DD-r2SCANH run on BeZnGe2N4 [I-4, tetragonal], lead incorporated on the germanium sublattice (Pb_Ge) (site 2 of 2), 1 in 10 finished: calculated widest band gap in the vicinity of the Fermi level = 3.594 eV, calculated E_gap (HOMO-LUMO) = 3.594 eV